Computed values

Calculations on the yttrium cobalt bismuth antimonide Y6CoBiSb in P-6, hexagonal (+3% biaxial strain in the (10-10) plane) with optB88-vdW (remark: doubtful: the average over energy may be far from the value at the Fermi level itself, and can even change the other way) yield a density of states N(E) averaged over approximately E_F ± 0.2 eV of 1.288 states/eV per atom.